DFT results

With hybrid DFT (HSE06), we obtain for the (010) surface of Na3Mn2SbO6 in C2/m (ending in NaMn over 2 O, from the bulk band edges) a valence band maximum below the vacuum level of 4.45 eV. With hybrid DFT (HSE06), we obtain for the Gd₃BiO₇ (102) surface in P-1, No. 2 (terminated by 3 O, with 3 O and O beneath, from the bulk band edges) a valence band maximum below the vacuum level of 7.24 eV. Calculations on the hexagonal La(OH)₃ (10-11) surface (terminated by half a plane of H, with O, half a plane of H and O beneath, from the bulk band edges) with DFT (r2SCAN) yield a valence band maximum below the vacuum level of 5.37 eV. With hybrid DFT (HSE06), we obtain for the Cu₄P₃Se₄ (011) surface in P-1, No. 2 (Se-terminated, with Cu beneath, from the bulk band edges) a valence band maximum below the vacuum level of 5.35 eV. With r2SCAN+rVV10, we obtain for the beta-TeO₂ (001) surface in Pbca, No. 61 (O-terminated, with Te beneath, from the bulk band edges) a valence band maximum below the vacuum level of 5.99 eV. With hybrid DFT (HSE06), we obtain for the monoclinic MnSb₂S₄ (001) surface in C2/m, No. 12 (S-terminated, with Sb beneath, from the bulk band edges) a valence band maximum below the vacuum level of 5.27 eV. With DFT (r2SCAN), we obtain for the Dy₄B₄O₁₁F₂ (20-1) surface in C2/c, No. 15 (terminated by BO (out of BOF), with F (out of BOF), O, O, O, B, DyO, Dy₂O, DyO, B, O, O, O, BOF, BOF and O beneath, from the bulk band edges) (remark: 4f levels left out) a valence band maximum below the vacuum level of 7.12 eV. Calculations on the PbS₃ (100) surface in P2₁/m, No. 11 (Pb-terminated, with S beneath, from the bulk band edges) with hybrid DFT (HSE06) yield a valence band maximum below the vacuum level of 4.90 eV. With DFT (r2SCAN), we obtain for the (10-10) surface of Ca9Sn3O2 in P-3m1 (ending in 2 Ca over CaSnO, 2 Ca and CaSnO, from the bulk band edges) a valence band maximum below the vacuum level of 3.34 eV. With hybrid DFT (HSE06), we obtain for the MgNb₂O₄ (110) surface in Pbcm, No. 57 (terminated by 2 Nb, with 3 O beneath, from the bulk band edges) a valence band maximum below the vacuum level of 4.45 eV. With hybrid DFT (HSE06), we obtain for the Ca₂P₂Se₆ (100) surface in P2₁/c, No. 14 (Se-terminated, with Se and Ca beneath, from the bulk band edges) a valence band maximum below the vacuum level of 6.25 eV. With hybrid DFT (HSE06), we obtain for the BaGaSbO₅ (10-2) surface in C2/c, No. 15 (terminated by 2 O, with BaGaSbO beneath, from the bulk band edges) a valence band maximum below the vacuum level of 6.89 eV.